Calculated properties

InGa2PAs2 (space group P3m1) by PBE0 => calculated band gap 1.2 eV
RuAs (space group Pnma), (001) surface, 12.7 Å film by LDA => density of states within about 0.2 eV of the Fermi energy 0.764 states/eV per atom
Hf3Si3P8 (space group Imm2), substitutional Zr impurity at the Hf site (site 1 of 2), on 1 of 6 sublattice sites by LDA => substitution energy E_sub -0.1 eV
wurtzite cadmium(II) sulfide, (10-10) slab, slab thickness = 7.1 Å by GGA-PBEsol => electron affinity 4.3 eV [measured: CdS (P63mc): electron affinity 4.5 eV (n-type)]
HfZrN2Cl2 (space group C2/m), sheet, 2 layers by PBE+D3(BJ) => electron affinity 4.5 eV
WGeSi (space group Pm), neutral vacant Si site (next to 4 Ge, 1 Si and 5 W), 24-atom host supercell, chemical potentials taken from the elemental phases by SevenNet-0 (machine-learned potential) => defect formation enthalpy ΔHf 0.7 eV
SnGeO4 (space group Pmn2_1), neutral vacant Ge site, 24-atom simulation cell by GGA-PBEsol => net spin magnetic moment per cell 3.999 μ_B, maximum site-projected spin moment 0.440 μ_B
CrB-type calcium monosilicide, (001) slab, slab thickness = 9.7 Å by WC (remark: doubtful) => density of states within about 0.2 eV of the Fermi energy 0.253 states/eV per atom